r2SCAN predicts that a (100) slab of Fe5Al4Si (P4/mmm, #123) (Al4Si-terminated, with 5 Fe beneath) has an electron work function of 3.48 eV.
r²SCAN+rVV10 with HSE06 band edges gives Ge-site Sb in CuInGeSe4 (I-4, #82) (optimal growth conditions for forming the defect) a formation energy with the Fermi level at midgap of 1.00 eV.
r2SCAN predicts that a (111) slab of IrGa3 (P4_2/mnm, #136) (terminated by half a plane of Ga, with Ga beneath) has a direction-averaged surface stress (tensile positive) of 2.4 N/m.
r2SCAN gives the (101) surface of Sc3Zn5 (I4/mmm) (ending in half a plane of Sc over Zn and Sc) an electron work function of 3.31 eV.
r2SCAN predicts that a random substitutional alloy of (Gd0.25Y0.75)2BiO2 (I4/mmm, #139) has a mean first-shell distance R for Gd–O pairs of 2.26 Å and a mean first-shell distance R for Y–O pairs of 2.23 Å.
HSE06 gives a (10-2) slab of C14H10Li2O6 (P2_1/c, #14) (H-terminated, with H and 2 C beneath, from the bulk band edges) an ionization energy of 5.55 eV.
r2SCAN predicts that a neutral N vacancy in MgTi3N4 (Cmmm) (site 4i at 0 0.25 0, N-rich) has a defect formation enthalpy ΔHf of 3.32 eV.
r²SCAN with HSE06 band edges predicts that Zn-site Al in stannite Cu2ZnSnSe4 (optimal growth conditions for forming the defect) has a formation energy with the Fermi level at midgap of 0.25 eV.
r²SCAN with HSE06 band edges predicts that Ba-site K in Ba2LaTaO6 (P2_1/c, #14) has a ZPL (e⁻ capture at q = 0) of 4.19 eV, a relaxation energy E_rel (electron capture, initial charge 0) of 1.40 eV, a mean phonon energy Eph for capture of an electron by the 0 charge state of 53 meV, a lower limit on the Huang–Rhys factor for electron capture by a center of charge 0 of 26.5, a classical electron capture barrier ΔEb (initial charge 0) of 1.39 eV and an Eem (radiative e⁻ capture, initial charge 0) of 2.79 eV.
r2SCAN gives a (111) slab of Ba2PtHfO6 (Fm-3m, #225) (terminated by half a plane of Pt, with BaO3 beneath) a γ_surf of 1.83 J m⁻².
r2SCAN gives O-site N adjacent to an interstitial H atom in rhombohedral LaAlO3 (remark: the host may rearrange around N_O–H_i(+2)) a metastable (3+/2+) CTL above the VBM of 0.06 eV and a metastable (2+/+) CTL above the VBM of 0.05 eV.
r²SCAN+rVV10 with HSE06 band edges gives N-site O in FeOCl-type TiNBr (remark: further charges may be stable) a (+/0) CTL below the CBM of 0.01 eV.